Calculated properties

Compound & Symmetry & Case & Theory & Result \\
\hline
SnZn2SiO6 & R3 & +2.4% biaxial strain in (0001), no Poisson relaxation & rigid-ion Morse (force field) & strain energy per atom 15.56 meV/atom; mean in-plane stress (negative in compression) 9.519 GPa \\
Zn6SeS2Te3 & P31m & +1.6% biaxial strain in (0001), no Poisson relaxation & Stillinger-Weber (force field) & strain energy per atom 8.246 meV/atom; mean in-plane stress (negative in compression) 3.202 GPa \\
Sc2Te3 & C2/c & +2% (001) biaxial strain & PBEsol & strain energy per atom 4.518 meV/atom; mean in-plane stress (negative in compression) 1.574 GPa \\
ordered Ga0.5Al0.5N & P3m1 & +4.5% [11-20]/[1-100] shear strain & LDA & strain energy per atom 8.078 meV/atom; stress in shear 5.379 GPa \\